Calculated properties

1. Y7In8AlTe16 (R-3m): HSEsol D_calc 5.84 g/cm^3, formation energy with respect to competing phases 48 meV/atom
2. Sr2La2CoFeO8 (Cmmm): DFT-r2SCAN D_calc 6.32 g/cm^3, formation energy with respect to competing phases 6 meV/atom, E_coh per atom 5.90 eV/atom
3. LaYSe3 (Cmcm): DFT-r2SCAN D_calc 5.57 g/cm^3, formation energy with respect to competing phases -1 meV/atom, E_coh per atom 5.41 eV/atom
4. HfBeSi (P63/mmc): DFT-r2SCAN D_calc 8.52 g/cm^3, formation energy with respect to competing phases -89 meV/atom, E_coh per atom 5.63 eV/atom, density of states at the Fermi level 0.12 per eV per atom
5. Ni2CuSi4 (R-3m): DFT-r2SCAN D_calc 5.33 g/cm^3, formation energy with respect to competing phases 260 meV/atom, E_coh per atom 4.61 eV/atom, density of states at the Fermi level 0.37 per eV per atom
6. Ti4InN (P63/mmc): DFT-r2SCAN D_calc 5.62 g/cm^3, formation energy with respect to competing phases 156 meV/atom, E_coh per atom 5.03 eV/atom, density of states at the Fermi level 0.70 per eV per atom
7. Fe5Co4Ge (R-3m): DFT-r2SCAN D_calc 8.52 g/cm^3, formation energy with respect to competing phases 8 meV/atom, E_coh per atom 4.79 eV/atom, density of states at the Fermi level 0.24 per eV per atom
8. Ca2Rh2Sb (C2/c): DFT-r2SCAN D_calc 6.18 g/cm^3, formation energy with respect to competing phases 48 meV/atom, E_coh per atom 4.28 eV/atom, density of states at the Fermi level 0.25 per eV per atom
9. V4AlGeC2 (P-6m2): DFT-PBEsol D_calc 5.86 g/cm^3, formation energy with respect to competing phases 1 meV/atom, density of states at the Fermi level 0.44 per eV per atom
10. Sr2CuSi (R3m): r2SCAN+rVV10 D_calc 3.53 g/cm^3, formation energy with respect to competing phases 19 meV/atom, E_coh per atom 3.55 eV/atom, density of states at the Fermi level 0.71 per eV per atom
11. Hf3B2 (P4/mbm): DFT-r2SCAN D_calc 12.72 g/cm^3, formation energy with respect to competing phases 160 meV/atom, E_coh per atom 6.78 eV/atom, density of states at the Fermi level 0.89 per eV per atom
12. Cd4SiSe6 (Cc): r2SCAN+rVV10 D_calc 5.52 g/cm^3, formation energy with respect to competing phases -15 meV/atom, E_coh per atom 3.07 eV/atom [experiment: density 5.571 g/cm³ (α, monoclinic, X-ray density, X-ray diffraction)]
13. wolframite-type MgWO4 (P2/c): r2SCAN+rVV10 D_calc 6.96 g/cm^3, E_coh per atom 6.30 eV/atom [experiment: density 6841 kg/m³, or 6.841 g/cm³]
14. scheelite SrWO4 (I41/a): r2SCAN+U D_calc 6.33 g/cm^3, formation energy with respect to competing phases -115 meV/atom [experiment: density 6.354 g/cm³ (scheelite)]
15. Ta6W (R-3): DFT-PBEsol D_calc 17.37 g/cm^3, formation energy with respect to competing phases 14 meV/atom, density of states at the Fermi level 1.06 per eV per atom
16. HfAu (P4/nmm): DFT-r2SCAN D_calc 16.17 g/cm^3, E_coh per atom 5.48 eV/atom, density of states at the Fermi level 0.467 per eV per atom